{"compound": "SnBaSeTe", "space_group": "Pmm2, #25", "method": "LAK", "remark": "doubtful: it includes the strain energy of another functional's geometry", "E_form [eV/atom]": -1.16}
{"compound": "PdV2", "space_group": "P4/nmm, #129", "method": "r2SCAN-L", "E_form [eV/atom]": -0.17}
{"compound": "ordered Mg0.25Hg0.375Zn0.375Se", "space_group": "P3m1, #156", "method": "GGA-PBEsol", "E_form [eV/atom]": -0.60}
{"compound": "GaCuPt2", "space_group": "P4/mmm, #123", "method": "OFR2", "E_form [eV/atom]": -0.48}
{"compound": "MoPAs", "space_group": "Cmc21, #36", "method": "HSE06 hybrid DFT", "E_form [eV/atom]": -0.49}
{"compound": "HfMgN2", "space_group": "R-3m, #166", "method": "HSE06 hybrid DFT", "E_form [eV/atom]": -1.52}
{"compound": "ordered BiSbS0.5Se0.5Te2", "space_group": "Cm, #8", "method": "SevenNet-0+D3(BJ) (machine-learned potential)", "E_form [eV/atom]": -0.24}
{"compound": "SrCaSe4", "space_group": "P2/c", "method": "HSE06 hybrid DFT", "E_form [eV/atom]": -1.41}